r2SCAN meta-GGA predicts that an In atom (bonded to 5 O; to 6 O without the defect; 2.33 Å from the defect) at an O vacancy (charge +2; the missing O was bonded to 2 In and 1 Zn; nearest metals Zn at 2.0 Å, In at 2.1 Å, In at 2.3 Å, Zn at 2.7 Å and Zn at 3.1 Å) in amorphous InGaZnO4 (remark: such values missed their lab check, which had only other elements; a learned potential made the glass) has a quadrupole coupling C_Q of ¹¹⁵In of -260 MHz and a field-gradient asymmetry η of 0.42.